DFT results

θ-Al2O3, H_i center, charge 0, spin 1/2, about Cs symmetry, nucleus: H with 1 O at 1.52 Å, part of the defect and with the most spin
functional: r2SCAN on HSE06 geometries
remark: this charge is never the stable one
isotropic ¹H HFCC a_iso: 976 MHz
¹H anisotropic hyperfine constant b (A∥ = a + 2b): 8.43 MHz
spin-up minus spin-down electron count in the atom's Voronoi cell: 0.535 electrons

sinoite (Si2N2O), (V_O + H_i) complex, charge -2, spin 1/2, about C1 symmetry, nucleus: H with 1 Si at 1.56 Å, part of the defect, 1.56 Å from the atom with the most spin
functional: HSE06 hybrid DFT
isotropic ¹H HFCC a_iso: -20.2 MHz
¹H anisotropic hyperfine constant b (A∥ = a + 2b): -3.58 MHz
spin-up minus spin-down electron count in the atom's Voronoi cell: 0.042 electrons
integrated s spin density inside the atomic PAW sphere: -0.005 electrons
p-orbital spin population in the atom's PAW sphere: 0.001 electrons

4H-SiC, (V_C + H_i) complex, 4H polytype, charge 0, spin 1/2, on the quasi-cubic site of C, about Cs symmetry, nucleus: H with 2 Si at 1.56 to 1.75 Å, part of the defect, 1.75 Å from the atom with the most spin
functional: HSE06 hybrid DFT
isotropic ¹H HFCC a_iso: -62.0 MHz
¹H anisotropic hyperfine constant b (A∥ = a + 2b): 21.0 MHz
spin-up minus spin-down electron count in the atom's Voronoi cell: 0.150 electrons
integrated s spin density inside the atomic PAW sphere: -0.015 electrons
p-orbital spin population in the atom's PAW sphere: 0.011 electrons

monoclinic HfO2 in P21/c, C on O's site next to interstitial H, charge 0, spin 1/2, on the O site with 3 Hf at a mean 2.08 Å, about C1 symmetry, nucleus: H with 1 C at 1.10 Å and 1 Hf at 2.24 Å, part of the defect, 1.1 Å from the atom with the most spin
functional: DD-PBE0 on HSE06 geometries
remark: this charge is never the stable one
isotropic ¹H HFCC a_iso: -34.9 MHz
¹H anisotropic hyperfine constant b (A∥ = a + 2b): -16.0 MHz
spin-up minus spin-down electron count in the atom's Voronoi cell: 0.064 electrons

beta-Si3N4, (Ge_Si + H_i) complex, charge 0, spin 1/2, about Cs symmetry, nucleus: H with 1 N at 1.00 Å, part of the defect, 2.36 Å from the atom with the most spin
functional: DD-PBE0 on HSE06 geometries
remark: this charge is never the stable one
isotropic ¹H HFCC a_iso: 0.23 MHz
¹H anisotropic hyperfine constant b (A∥ = a + 2b): 1.58 MHz
spin-up minus spin-down electron count in the atom's Voronoi cell: 0.001 electrons

Si, (Ge_Si + H_i) complex, charge 0, spin 1/2, about C3v symmetry, nucleus: H with 1 Si at 1.58 Å and 1 Ge at 1.71 Å, part of the defect, 1.71 Å from the atom with the most spin
functional: PBEsol on HSE06 geometries
remark: this charge is never the stable one; probably depends on the cell's size
isotropic ¹H HFCC a_iso: -14.6 MHz
¹H anisotropic hyperfine constant b (A∥ = a + 2b): 6.75 MHz
spin-up minus spin-down electron count in the atom's Voronoi cell: 0.048 electrons

alpha-quartz SiO2 in P3221, As on Si's site next to interstitial H, charge -1, spin 1/2, about C1 symmetry, nucleus: H with 1 O at 0.97 Å, part of the defect, 2.55 Å from the atom with the most spin
functional: r2SCAN on HSE06 geometries
remark: this charge is never the stable one
isotropic ¹H HFCC a_iso: 0.09 MHz
¹H anisotropic hyperfine constant b (A∥ = a + 2b): 3.75 MHz
spin-up minus spin-down electron count in the atom's Voronoi cell: 0.015 electrons

anatase TiO2 in I41/amd, N on O's site next to interstitial H, charge +1, spin 1/2, about Cs symmetry, nucleus: H with 1 N at 1.03 Å, part of the defect, 1.03 Å from the atom with the most spin
functional: DD-PBE0 on HSE06 geometries
remark: this charge is never the stable one
isotropic ¹H HFCC a_iso: -48.2 MHz
¹H anisotropic hyperfine constant b (A∥ = a + 2b): 25.6 MHz
spin-up minus spin-down electron count in the atom's Voronoi cell: 0.052 electrons

h-BN, (H_i + H_i) complex, at the measured lattice, charge +1, spin 1/2, about Cs symmetry, nucleus: H with 1 B at 1.34 Å, part of the defect and with the most spin
functional: PBEsol on HSE06 geometries
remark: this charge is never the stable one
isotropic ¹H HFCC a_iso: 612 MHz
¹H anisotropic hyperfine constant b (A∥ = a + 2b): 10.3 MHz
spin-up minus spin-down electron count in the atom's Voronoi cell: 0.300 electrons

Ga1 In1 O4 Zn1 in P2/m, (Li_Zn + H_i) complex, Ga and Zn ordered in rows, charge +1, spin 1/2, about C1 symmetry, nucleus: H with 1 O at 0.99 Å and 1 Li at 1.82 Å, part of the defect, 3.1 Å from the atom with the most spin
functional: DD-PBE0 on HSE06 geometries
isotropic ¹H HFCC a_iso: 0.01 MHz
¹H anisotropic hyperfine constant b (A∥ = a + 2b): 1.99 MHz
spin-up minus spin-down electron count in the atom's Voronoi cell: -0.001 electrons

monoclinic ZrO2 in P2_1/c, (N_O + H_i) complex, charge -1, spin 1/2, on the O site with 3 Zr at a mean 2.09 Å, about C1 symmetry, nucleus: H with 1 N at 1.03 Å and 2 Zr at 2.41 to 2.49 Å, part of the defect, 2.41 Å from the atom with the most spin
functional: HSE06 hybrid DFT
remark: this charge is never the stable one
isotropic ¹H HFCC a_iso: 6.15 MHz
¹H anisotropic hyperfine constant b (A∥ = a + 2b): 2.13 MHz
spin-up minus spin-down electron count in the atom's Voronoi cell: 0.012 electrons
integrated s spin density inside the atomic PAW sphere: 0.001 electrons

zincblende Si0.5Ge0.5, (C_Si + H_i) complex, an ordered alloy, charge 0, spin 1/2, about C3v symmetry, nucleus: H with 1 C at 1.11 Å, part of the defect, 2.16 Å from the atom with the most spin
functional: HSE06 hybrid DFT
isotropic ¹H HFCC a_iso: -23.3 MHz
¹H anisotropic hyperfine constant b (A∥ = a + 2b): 17.3 MHz
spin-up minus spin-down electron count in the atom's Voronoi cell: 0.132 electrons
integrated s spin density inside the atomic PAW sphere: -0.005 electrons
p-orbital spin population in the atom's PAW sphere: 0.009 electrons

wurtzite GaN in P63mc, Fe on Ga's site next to interstitial H, charge +1, spin 5/2, about C3v symmetry, nucleus: H with 1 N at 1.01 Å and 1 Fe at 2.04 Å, part of the defect, 2.04 Å from the atom with the most spin
functional: DD-PBE0 on HSE06 geometries
isotropic ¹H HFCC a_iso: -2.09 MHz
¹H anisotropic hyperfine constant b (A∥ = a + 2b): 8.70 MHz
spin-up minus spin-down electron count in the atom's Voronoi cell: 0.036 electrons

bixbyite In2O3, (V_In + H_i) complex, charge -1, spin 1/2, on the In site with 6 O at a mean 2.19 Å, about C1 symmetry, nucleus: H with 1 O at 0.98 Å, part of the defect, 3.6 Å from the atom with the most spin
functional: PBEsol on HSE06 geometries
remark: this charge is never the stable one
isotropic ¹H HFCC a_iso: -0.04 MHz
¹H anisotropic hyperfine constant b (A∥ = a + 2b): 1.22 MHz
spin-up minus spin-down electron count in the atom's Voronoi cell: -0.001 electrons

cubic diamond (C), (V_C + H_i) complex, charge -1, spin 1, about C3v symmetry, nucleus: H with 1 C at 1.07 Å, part of the defect, 1.95 Å from the atom with the most spin
functional: DD-PBE0 on HSE06 geometries
isotropic ¹H HFCC a_iso: 0.48 MHz
¹H anisotropic hyperfine constant b (A∥ = a + 2b): -0.55 MHz
spin-up minus spin-down electron count in the atom's Voronoi cell: 0.093 electrons